formula	symmetry	system	theory	remark	result
tetragonal In4GaAs2Bi3	I-4m2, #119	lattice parameters set to In4GaAs2Sb3 values	SevenNet-0 (machine-learned potential)	without LO-TO splitting	highest phonon wavenumber at q = 0 (without LO–TO splitting) 206 cm⁻¹
tetragonal B2NAs	P-4m2, #115	-1.5% [001] uniaxial strain, lateral dimensions fixed	GFN1-xTB (tight binding)	-	E_strained − E_unstrained 2.758 meV atom⁻¹; axial stress under uniaxial loading (tensile positive) -6.194 GPa